Calculated properties

crystal; space group; case; experimental value; theory; remark; result
Ir2La2Sn; P4/mbm, tetragonal; -; -; r²SCAN+rVV10; -; magnetization M 0.0 μB/atom
Al2BiP; I-42d, tetragonal; -; -; HSE06; -; theoretical energy gap 1.5 eV
Ge6O8Si; F-43m, cubic; -; -; HSE06 with spin-orbit coupling where it matters, at 300 K; -; electron density-of-states effective mass (HSE06) 1.50 m₀
AgHgY2 (331) surface; Fm-3m, cubic; -; -; r2SCAN; -; work function 3.3 eV
Y2BC; C2/m; (40-3) surface; -; vdW-DF3-opt2; -; specific surface energy 1.2 J/m²
B-type dysprosium oxide; -; -; Dy2O3 (Ia-3): bulk modulus 150 GPa (293 K); r2SCAN; -; bulk modulus 161 GPa
MoNb2O8; P1, triclinic; vanadium dopant on a Mo site; -; r²SCAN, against HSE06's band edges; -; "donor ionization energy 2.23 eV; acceptor ionization energy ΔE_A from the valence band edge 1.07 eV; deepest defect transition level, from the nearer of the VBM and CBM 1.07 eV; defect-related photoluminescence (PL) peak energy 1.64 eV; classical barrier for nonradiative carrier capture 0.69 eV"
CrMg24Te32Zn7; P-42m, tetragonal; -; -; r²SCAN+rVV10; the magnetic order is undecided; "largest local moment 3.64 μB; μ_0M_s 0.02 T; energy of the lowest non-ferromagnetic order relative to the ferromagnetic state 0.0 meV per magnetic atom"